Q: What does r2SCAN give for Y2Ni2Au in Cmmm?
A: The unscreened plasma energy of free electrons is 4.57 eV, the least unscreened plasma energy over polarisations is 4.45 eV, the lowest plasmon is 12.50 eV, the plasmonic quality −ε1/ε2 at 633 nm is 0.27, the sunlight absorbed by an opaque piece is 40 % and the daylight through a 10 nm film is 28 %.

Task: estimate the r2SCAN result for tetragonal ordered ScMg$_{0.2}$Zn$_{0.8}$ in P4/mmm.
Answer: reflectance (450 nm) 47 %, reflectance (550 nm) 52 %, reflectance (633 nm) 54 % and reflectance (650 nm) 54 %